DFT results

| compound | symmetry | system | functional | remark | result |
|---|---|---|---|---|---|
| InAlP2 | P-4m2 | substitutional Si impurity at the P site | r2SCAN with HSE06 band edges | this method missed its lab check | minimum stable charge state -1 e |
| wet-etch intermediate for breaking the Zr-N bond of Zr(OH)3-NHZr(OH)3 (cluster model for the oxidised surface of Zr nitride) with aqueous HF | - | 3 further explicit waters, etchant at 1 mol/L, a path on which the metal first binds the new group; at this point: with the bond whole and a new group other than water on the metal | B3LYP-D4/C-PCM | - | ∠(new bond, bond to LG) 84 deg |
| the aqueous cleavage of the Sn-O bond of Sn(CH3)(OH)2-OSn(OH)2CH3 (a cluster model of a tin-oxo resist) by HF with H3O⁺ | - | 3 further explicit waters, etchant at 1 mol/L, its parts already together, a path on which the metal first binds the new group | ωB97M-V/SMD//B3LYP-D4 | this method missed its lab check; includes the metal's uptake of water; the metal may hold too few waters; forms with a further bridge, which can be much lower, were left out | Gibbs free energy change from the separated reactants to the bond-intact intermediate bearing a new non-water ligand on the metal center at 25 °C -97.3 kJ/mol; ΔG‡ of the second TS (Sn–O scission with H transfer, 25 °C) measured from the separated reactants -63.4 kJ/mol; G_rel of the product complex (25 °C, reference: infinitely separated reactants) -82.0 kJ/mol |
| AuAl2 | Fm-3m | La migration by the vacancy mechanism, on Al's site, paired with a vacancy of Al, rich limits set by the pure elements or spontaneous vacancies, ignoring other compounds | PBEsol on r2SCAN geometries | the same calculation in r2SCAN missed its lab check; an upper bound; diffusion in real samples may be far faster | Ea for diffusion, equilibrium cv, Au-rich 0.70 eV; Ea for diffusion, equilibrium cv, Al-rich 1.38 eV |
| clean Mo(110) | - | band of the symmetric N-C stretch of CH3 bonded to N (one mode per cell) at the reacting site before the step NMe2* + H* → HNMe2 (earlier: HNMe2 dissociates at a bond to H), cell covering 1.1 square nanometres | rev-vdW-DF2 | such values missed their lab check in r2SCAN+rVV10 | band position (harmonic approximation) 895 cm-1 |
| amorphous InGaZnO4 | - | Zn atom (bonded to 4 O; to 5 O without the defect; 2.41 Å from the defect) at an O vacancy with one H 2.3 Å away (charge +1; as H on metal; the missing O was bonded to 1 In, 1 Ga and 2 Zn; the metals nearest to the vacant site are Ga at 2.0 Å, Zn at 2.2 Å, Zn at 2.4 Å, In at 3.0 Å and Ga at 3.1 Å) | LAK on r2SCAN geometries | such values missed their lab check; a learned potential made the glass | ⁶⁷Zn quadrupole coupling constant (C_Q) 28.5 MHz |
| gas-phase formation of Rh(OH)3F3 and HF from Rh(OH)2F4 and H2O by protonolysis | - | - | ωB97M-V//ωB97X-D3(BJ) | this method missed its lab check on activation energies | transition-state enthalpy relative to the free reactants at 298 K for the quartet pathway 38.5 kJ/mol |
| the reaction SiH4* → SiH3* + H* on Ni-terminated δ-Ni2Si(100) (axes b < a < c) precovered with 5.7 Cl per nm² | - | 1.05 nm² cell | harmonic transition-state theory on optB88-vdW//rev-vdW-DF2 | the same calculation in rev-vdW-DF2 missed its lab check on clean surfaces' barriers | log10 k_fwd (s⁻¹) at 200 °C 8.8; log10 k_fwd (s⁻¹) at 300 °C 9.6; log10 k_fwd (s⁻¹) at 400 °C 10.1; base-10 logarithm of the per-site reverse rate constant in s⁻¹ at 300 °C and unit coverages 8.3; base-10 logarithm of the reaction probability per incident gas molecule at 300 °C, if not blocked by the layer 0.0 |
| splitting of surface-bound Si2Cl6 into surface-bound SiCl2SiCl3 and Cl on the Ni/Si-terminated (111) face of NiSi already carrying 2.6 PF3 adsorbates per square nanometer | - | 1.16 nm² of surface per periodic cell | RPBE//rev-vdW-DF2 | the saddle is mainly another motion than the bond's breaking | transition-state level on the energy profile, with the gas-phase reactant as zero 1.76 eV; transition-state energy relative to that on the clean surface, both referenced to the gas phase 0.49 eV |
| H2O/Rh(100) adsorption system | - | - | detailed balance with unit sticking on RPBE//rev-vdW-DF2 | the same calculation in rev-vdW-DF2 missed its lab check on binding energies | log10 of the rate constant for desorption in s⁻¹ at 200 °C 14.0; log10 of the rate constant for desorption in s⁻¹ at 300 °C 14.0; log10 of the rate constant for desorption in s⁻¹ at 400 °C 14.0 |
| amorphous In-Ga-Zn-O (In:Ga:Zn = 4:1:1) | - | In atom (bonded to 6 O; 3.70 Å from the defect) at interstitial H (charge -1; as H on metal; nearest metals Zn at 1.6 Å, In at 1.9 Å, Ga at 2.8 Å, In at 2.9 Å and Ga at 3.0 Å) | r2SCAN | not checked against measurements; a learned potential made the glass; usually not the lowest form at this charge; includes a lasting rearrangement of the glass; without the cell's charged background, about 0.2 eV higher per unit of positive charge; with the core hole its sign may differ | initial-state In 1s core-level binding energy shift relative to the In average in the defect-free film 0.20 eV; initial-state In 1s core-level binding energy shift relative to the same atom in the defect-free structure 0.14 eV |
| organosilicate glass (SiCOH) with one methyl group to each Si (modelled as Si22C22O33H66) | - | reaction Si-CH3 + H2S → Si-SH + CH4 of one molecule with one Si-CH3 bond, at one 1.85 Å bond picked as typical, with the attacked Si bonded to 3 O and 1 C, and the leaving C to 3 H and 1 Si at angles of 110°, 111° and 112° to the bond | PBE0-D3(BJ) on r2SCAN+rVV10 geometries | barely checked against measurements; the glass is a bond-switching model; probably about 0.2 eV too low, to judge by coupled cluster on molecules | transition-state energy relative to the gas-phase molecule and pristine glass 2.32 eV; activation energy Ea from the lowest-energy pre-reaction state at the bond 2.76 eV |
| InAl3P4 | P-43m | Si on Al's site, an ordered alloy | HSE06 + a hydrogenic model with r2SCAN's band mass | the host's gap may be too narrow; this method missed its lab check | ε(1+/0) − Ev 2.32 eV; Ec − ε(1+/0) 0.08 eV |
| diamond cubic Si | Fd-3m | Ga on Si's site next to Sn on Si's site, in its lowest form at each charge | r2SCAN | the pair may not be bound | ε(0/1-) − Ev 0.08 eV; dε(0/-1)/dP, referenced to the VBM -2 meV/GPa; ∂(E_CBM − ε(0/-1))/∂P -16 meV/GPa |
| α-quartz silica | P3_221 | Cu–Ge defect pair (Cu_i–Ge_Si), charge 0, spin 1/2, about C1 symmetry, nucleus: Cu with 2 O at 1.93 to 1.98 Å and 1 Ge at 2.33 Å, part of the defect and with the most spin | r2SCAN on HSE06 geometries | this charge is never the stable one | N↑ − N↓ in the atom's Voronoi cell 0.314 electrons |
| rutile titanium dioxide | - | substitutional Pd impurity at the Ti site, charge +2, spin 1, about Cs symmetry, nucleus: Ti with 6 O at 1.82 to 2.18 Å, 2.18 Å from the atom with the most spin, mean of 2 alike | PBEsol on HSE06 geometries | a lower, rearranged state exists | N↑ − N↓ in the atom's Voronoi cell -0.014 electrons |
| non-crystalline As2Se3 | - | one CO2 molecule | transition-state theory on PBE0-D3(BJ) on r2SCAN+rVV10 geometries | not checked against measurements; a learned potential made the glass; uncertain by an order of magnitude or more; a real film may be far more permeable; in some cells a lower path may be missing, or the top is approximate, as no saddle converged | log10 permeability in mol/(m s Pa) at 25 °C (dilute-gas limit, median of 5 cells) -30.0; log10 permeability in mol/(m s Pa) at 200 °C (dilute-gas limit, median of 5 cells) -24.6; log10 permeability in mol/(m s Pa) at 400 °C (dilute-gas limit, median of 5 cells) -21.8 |
| isolated Fe adatom on the bare InP(110) surface | - | - | r2SCAN+rVV10 | this method missed its lab check on metal adatoms; functionals disagree on its spin; one such structure, met by chance | ΔE_ads relative to the free atom, after incorporation into or rearrangement of the surface -3.669 eV |
| a-HfO2 with F coverage of 6.7 nm⁻² | - | C atom (bonded to 3 H and O) of intact adsorbed MeOH, surface concentration Γ = 0.84 nm⁻² | r2SCAN+rVV10 | one small patch, and a learned potential made the glass; the surface is metastable, as it has a lower form; a bond of the surface opens | d(C–H) 1.09 angstrom; d(C–O) 1.44 angstrom; vertical offset Δz from the highest non-H atom of the pre-adsorption surface 0.5 angstrom |
| cubic scandium oxide | - | substitutional Fe impurity at the Sc site, substitutional site 8a, coordination number 6 with O ligands, mean bond length at the site 2.12 Å | r2SCAN with HSE06 band edges | this method missed its lab check on levels | zero-phonon energy for hole capture at a centre of charge -1 3.64 eV; reorganisation energy λ for hole capture by a centre of charge -1 0.89 eV; ⟨ħω⟩ (h⁺ capture, initial q = -1) 66 meV; lower bound on the HR factor for hole capture at charge -1 13.6; crossing-point barrier for nonradiative multiphonon hole capture by the center in charge state -1 2.12 eV; PL FWHM (300 K, hole capture, initial charge -1) 0.62 eV |
| antipolar orthorhombic (Pbca) HfO2 with Gd on 12.5% of the cation sites and compensating vacancies on 3.12% of the O sites | - | clamped to the polar phase's (001) plane at -2% biaxial strain, in its own lowest orientation, one quasi-random Hf28Gd4O62 cell | r2SCAN | not checked against measurements | smallest of the three pseudocubic lattice parameters 4.976 angstrom; intermediate-length cell edge in the pseudocubic setting 5.168 angstrom; longest cell edge in the pseudocubic setting 5.292 angstrom |
| reaction Si2Cl6* → 2 SiCl3* on Si-terminated CoSi2(111) precovered with 2.7 Me-amd per nm² | - | 1.49 nm² cell, Me-amd: N,N'-dimethylacetamidinate | harmonic transition-state theory on RPBE//rev-vdW-DF2 | the layer has a lower arrangement that the search missed; the barrier may be too low, as DFT didn't follow the whole path; may be too fast, as any rise to the separated fragments isn't counted; the reactant is unbound in this method, so this means little | log10 k_fwd (s⁻¹) at 200 °C 4.2; log10 k_fwd (s⁻¹) at 300 °C 5.9; log10 k_fwd (s⁻¹) at 400 °C 7.2 |
| the gas-phase ligand exchange Mo(N(CH3)2)4 + Al(CH3)3 → Mo(N(CH3)2)3(CH3) + Al(N(CH3)2)(CH3)2 | - | - | ωB97X-D3(BJ) | - | entropy of the singlet transition state relative to the separated reactants at 298 K and 1 bar -180.4 J/(mol K); ZPVE term in the enthalpy barrier for the singlet channel with respect to infinitely separated reactants 8.0 kJ/mol |
| single Mn adatom on one-layer MoS2 | - | non-reacted adsorption configuration | rev-vdW-DF2 | the same calculation in r2SCAN+rVV10 missed its lab check | binding energy relative to the free atom (positive = bound) 1.15 eV |